Simulation summary

Task: estimate the r²SCAN with HSE06 band edges result for O on As's site in CdGeAsP in Cc (remark: further charges may be stable).
Answer: (+/-) thermodynamic transition level above the valence band edge 0.58 eV and (+/-) thermodynamic transition level below the conduction band edge 0.45 eV

Q: What does HSE06 give for the (001) surface of C20H28N8Na2NiO6 in P-1 (ending in N (out of CN) over half a plane of H, C (out of CN), half a plane of H, C, N (out of CN), half a plane of H, H, C, N, C (out of CN) and H, from the bulk band edges)?
A: The ionization energy is 6.06 eV.